Computed values

HSE06 hybrid DFT run on dhcp Pd in P63/mmc, +1.6% uniaxial strain along [11-20], other dimensions held finished: lowest optical phonon at the zone centre (negative if imaginary) = 38.63 cm⁻¹
r2SCAN meta-GGA run on Ba₂Cu₂CoO₂Se₂ in I4/mmm (remark: doubtful: the run may have ended in a false, metastable or unconverged electronic or spin state) finished: lowest optical phonon at the zone centre (negative if imaginary) = 32.53 cm⁻¹
DFT (PBEsol) run on MnRh₂Al₃ in P4/mmm, biaxially strained by -0.75% in the (001) plane finished: lowest optical phonon at the zone centre (negative if imaginary) = 125.8 cm⁻¹
r2SCAN meta-GGA run on Cd3Mn2SeTe4 in I-4m2 (remark: not the ground state) finished: lowest optical phonon at the zone centre (negative if imaginary) = 30.38 cm⁻¹
DFT (PBEsol) run on NbTaWMo in Cmm2 finished: lowest optical phonon at the zone centre (negative if imaginary) = 95.59 cm⁻¹, electron-phonon coupling constant λ = 0.307, electrons' mean free path at 300 K = 13.14 nm
PET-OMat-S (machine-learned potential) run on V₅Ni in Cmmm, 4.5 GPa finished: lowest optical phonon at the zone centre (negative if imaginary) = 148.1 cm⁻¹
MACE-MPA-0 (machine-learned potential) run on epsilon-Au₃In, biaxially strained by +0.75% in the (001) plane finished: lowest optical phonon at the zone centre (negative if imaginary) = 31.07 cm⁻¹
r2SCAN meta-GGA run on FeNi₃S₄ in P4̄3m (remark: doubtful) finished: lowest optical phonon at the zone centre (negative if imaginary) = 111.3 cm⁻¹
DFT (PBEsol) run on Cd₄ZnS₄Se in R3m finished: lowest optical phonon at the zone centre (negative if imaginary) = 28.89 cm⁻¹
PET-OMat-S (machine-learned potential) run on InGa₃P₂Sb₂ in P3m1, biaxially strained by +1.5% in the (0001) plane finished: lowest optical phonon at the zone centre (negative if imaginary) = 35.22 cm⁻¹
DFT (PBEsol) run on Hg₄Al in Immm finished: lowest optical phonon at the zone centre (negative if imaginary) = 12.70 cm⁻¹
HSE06 hybrid DFT run on HfNi₂Si₂ in I4/mmm, 20 GPa finished: lowest optical phonon at the zone centre (negative if imaginary) = 171.6 cm⁻¹
HSE06 hybrid DFT run on Nb₂Ag in Fmmm finished: lowest optical phonon at the zone centre (negative if imaginary) = 71.21 cm⁻¹
DFT (PBEsol) run on In₄AlPAs₄ in R3m, uniaxial strain ∥ [112̄0]: -1% finished: lowest optical phonon at the zone centre (negative if imaginary) = 32.44 cm⁻¹
DFT (PBEsol) run on HfCu in P4/nmm finished: lowest optical phonon at the zone centre (negative if imaginary) = 122.3 cm⁻¹
r2SCAN meta-GGA run on La₂TaNb₃Rh₄ in C222 finished: lowest optical phonon at the zone centre (negative if imaginary) = 73.06 cm⁻¹